Computed values

At the r2SCAN on r2SCAN+rVV10 geometries level, a surface Si atom (bonded to 3 O, and to F of the adsorbate; 1.1 Å below the adsorbate-free surface's top heavy atom) beside reacted F2 (split into FHO (with OH from the slab, with no bond to the surface) and F (on Si)) on (0001) surface of α-quartz (SiO2) with 9.7 geminal silanol groups per nm² (at a coverage of 0.70/nm²) (remark: other products may be lower) shows an initial-state Bader charge of Si (no core hole) of 3.23 e and a Q_Bader of Si (final state, incl. core-hole charge) of 3.52 e.
According to r2SCAN on r2SCAN+rVV10 geometries, a surface Si atom (bonded to 3 Si, and to N of the adsorbate; 0.4 Å below the adsorbate-free surface's top heavy atom; one of 2 alike) beside intact adsorbed ZrCp(NMe2)3 on clean (100) surface of silicon with p(2×2) ordering of buckled dimers (at a coverage of 0.85/nm²) (remark: partly dissociated, with a bond stretched by over 18%) has an initial-state Bader charge of Si (no core hole) of 0.37 e and a Q_Bader of Si (final state, incl. core-hole charge) of -0.54 e.